Simulation summary

Ni_2 cluster on monolayer WS₂, energetically best mounded or standing shape | r2SCAN+rVV10 | shortest Ni-Ni bond length in the cluster 2.18 Å | shortest distance to a surface S atom 2.17 Å | Bader net charge on the supported cluster (positive = electron-deficient) 0.28 e | net spin magnetisation of the cluster by Hirshfeld partitioning 2.0 Bohr magnetons | E_adh, frozen free-cluster reference (positive = bound) 2.61 eV
Ni ad-cluster of 3 atoms on Ru(0001), lowest-energy 2D structure, lying flat | r2SCAN+rVV10 | shortest Ni-Ni bond length in the cluster 2.39 Å | shortest distance to a surface Ru atom 2.42 Å | Bader net charge on the supported cluster (positive = electron-deficient) 0.13 e | net spin magnetisation of the cluster by Hirshfeld partitioning 2.4 Bohr magnetons | E_adh, frozen free-cluster reference (positive = bound) 8.72 eV
Ni ad-cluster of 4 atoms on Ti(0001), lowest-energy 2D structure, lying flat | GGA-PBEsol (remark: the program warned about an electronic state; the slab's magnetism may be an artefact) | shortest Ni-Ni bond length in the cluster 2.48 Å | shortest distance to a surface Ti atom 2.29 Å | net spin magnetisation of the cluster by Hirshfeld partitioning 0.0 Bohr magnetons | E_adh, frozen free-cluster reference (positive = bound) 16.96 eV
a 3-atom Ni cluster on Si(111), with one H on each top Si atom, lowest form found, including any reaction with the surface | r2SCAN+rVV10 (remark: it reacts with the surface, and a lower structure may well be missing) | shortest Ni-Ni bond length in the cluster 2.50 Å | shortest distance to a surface H atom 1.54 Å | net spin magnetisation of the cluster by Hirshfeld partitioning 0.0 Bohr magnetons | E_adh, frozen free-cluster reference (positive = bound) 8.69 eV